Computed values

Crystal	Symmetry	Case	Functional	O magnetic moment [μ_B]
Co	Fm-3m	adsorbed atomic O on the (111) surface, unreconstructed, with the B step (close-packed, with a triangular microfacet), on the vicinal (332) surface with terraces 11.3 Å wide, one O per 7.3 Å of step, with O in the terrace's middle, in an fcc hollow, bonded to 3 Co of the terrace	r²SCAN+rVV10 on rescaled PBEsol geometries	0.2